Crystal	Space group	Case	Method	Remark	Result
monoclinic GeIn2O7Si	Cm	-	LAK	doubtful	hole mass (harmonic mean over directions) 1.984 m_e
trigonal Sb2SrZn2(10-11)	P-3m1	13.8 Å film	r2SCAN+D4	-	ionization potential 4.35 eV